MgCl2 (space group Pnma); DFT-r2SCAN; density 2.37 g/cm³; energy above competing phases 11 meV/atom; cohesive energy 3.59 eV/atom; vs measured: MgCl2 (R-3m): cohesive energy = 1032.4 kJ/mol, or 3.5666 eV per atom (298.15 K, atomisation enthalpy at 298 K); MgCl2 (chloromagnesite, R-3m): density = 2.333 g/cm³ (X-ray)
Ta5N6 (space group P63/mcm); DFT-r2SCAN; formation energy -1.31 eV per atom
OsMoB4 (space group P-6m2); DFT-r2SCAN; density 9.90 g/cm³; cohesive energy 6.73 eV/atom; states at Fermi level 0.28 per eV per atom
Ac2CCl2 (space group R-3m); r2SCAN+rVV10; electron effective mass 0.67 electron masses
Ga5Ni2Co4Pa3 (space group Immm); PBEsol, harmonic; lowest optical phonon at Γ (negative if imaginary) by PBEsol -19 cm⁻¹; highest phonon at Γ without the LO shift by PBEsol 256 cm⁻¹; lowest phonon among the waves that double the cell (negative if imaginary) by PBEsol -43 cm⁻¹; most imaginary phonon (negative, or 0 if there is none) by PBEsol -43 cm⁻¹; top of the phonon spectrum by PBEsol 259 cm⁻¹
CaC2 (space group Immm); PBE, from the Fermi surface; mean plasma frequency 3.84 eV
CrCuS2 (space group R3m); DFT-r2SCAN; density-of-states mass of the electrons 8.80 mₑ; electron mass in the lightest direction 1.65 mₑ; electron mass in the heaviest direction 44.42 mₑ; electrons' distance to the next band at their edge 0.69 eV; density-of-states mass of the holes 1.78 mₑ; hole mass in the lightest direction 0.91 mₑ
InTe (space group Fm-3m); DFT-PBEsol; logarithmic mean energy of the phonons that couple 8.4 meV; London penetration depth without defects 37 nm; coherence length without defects 561 nm; spread of the superconducting gap over the Fermi surface 29 %; product of λ and the phonons' mean square energy 61 meV²; depairing current density without defects 13 MA/cm²
InLuF6 (space group R-3); HSE06, on the structure from r2SCAN; electronic permittivity in HSE06 1.98
Ru2YAs2 (space group I4/mmm); DFT-PBEsol; volume 17.1 Å³ per atom
In2Tl2Sr (space group I4/mmm), wavelength: 300, thickness: 10; DFT-PBEsol; least plasma energy over polarisations 3.70 eV; reflectance at 300 nm 69 %; plasmonic quality −ε1/ε2 at 300 nm 1.35; lightness L* 85; redness a* 0.00; yellowness b* -3
ZnIn2S4 (space group P3m1); evGW0; calculated band gap 1.61 eV; vs measured: ZnIn2S4 (phase not stated): band gap = 2.6 eV (single crystal, photoelectric measurements)
GaB2F7 (space group Cm); DFT-HSE06; calculated band gap 6.82 eV
Re2Ca3N6 (space group I4/mmm); DFT-PBEsol; density 6.78 g/cm³; states at Fermi level 0.28 per eV per atom
BiBO3 (space group R-3c); an optimally tuned hybrid (PBE-based); tuned share of exact exchange at short range 26.3 %; spread of the Wannier function that it's tuned on 0.97 Å²
SnKBr3 (space group P2_1/m); r2SCAN+rVV10; magnetic moment 0.00 μB per atom
NbInF6 (space group R-3); r2SCAN+rVV10; change of the mean refractive index with pressure 36.57 10⁻³ per GPa; largest stress-optic coefficient 31.82 per TPa; largest acousto-optic figure of merit for longitudinal sound 52.96 10⁻¹⁵ s³/kg; largest Brillouin figure n⁷p²/ρv 529 10⁻⁹ m² s/kg
Zr2HfB4Cl2 (space group P-3m1); optB86b-vdW; formation energy -1.33 eV per atom
AlAgCs2P2 (space group Ibam); r2SCAN+rVV10; calculated least direct gap 1.34 eV
LaBeON (space group I212121); DFT-r2SCAN; density 6.17 g/cm³
HgCrO4 (space group Pmn21); r2SCAN+rVV10; calculated band gap 2.28 eV
LiCaN (space group Pnma); DFT-r2SCAN; magnetic moment 0.00 μB per atom
TiLiO2 (space group I4_1/amd); DFT-PBEsol; formation energy -2.74 eV per atom
hexagonal antiperovskite Ba3SbN; DD-r2SCANH with spin-orbit coupling; excess of the least direct gap over the band gap by DD-r2SCANH 0.00 eV
PaRaO2N (space group P4/mbm); DFT-r2SCAN; calculated least direct gap 2.31 eV
TiNd2O2Se3 (space group Cmcm); DFT-HSE06 (remark: 4f levels left out); calculated least direct gap 0.88 eV
Tl2I2O3 (space group P-1), nonmagnetic calculation; r2SCAN+rVV10; volume 23.5 Å³ per atom
LaAgSiS4 (space group Ama2); r2SCAN+rVV10; magnetic moment 0.00 μB per atom
Os2PbO4N2 (space group C2/m); DFT-r2SCAN; magnetic moment 0.00 μB per atom
ScTaC2 (space group R-3m); DFT-r2SCAN; magnetic moment 0.00 μB per atom
TlF (space group Pbcm); r2SCAN+rVV10; density 9.07 g/cm³; energy above competing phases -239 meV/atom; cohesive energy 3.51 eV/atom; vs measured: density = 8.23 g/cm³ (277 K), cohesive energy = 582 kJ/mol (heats of formation)
LuAP (AlLuO3); r2SCAN+rVV10; lowest optical vibration at Γ 99 cm⁻¹; highest vibration at Γ, with the longitudinal shift 768 cm⁻¹